Calculated properties

rhombohedral Ba₃Ge₂Te₆ [R3̄c, rhombohedral] was studied in HSE06, where its computed energy band gap equals 1.89 eV.
Within HSE06, tetragonal CaBe₂N₂ [P4/mbm, tetragonal] is found to have a computed energy band gap of 1.89 eV.
GdIn13Se21 [P3] was studied in HSE06, where its computed energy band gap equals 1.42 eV.
monoclinic Cs₂SnSe₃ [C2/m, monoclinic] was studied in HSE06, where its computed energy band gap equals 2.78 eV.